RPBE on rescaled r2SCAN geometries gives an excess chlorine atom in a-Ta36Si14N50 (mean over cells, without zero-point energy) (remark: not checked against measurements; a most stable site has a host atom moved to another place, and a lower one may have been missed; the glass itself settled at a site, which makes this unsure; a learned potential made the glass) a solution energy per atom at the most stable site relative to Cl2 gas of -0.33 eV.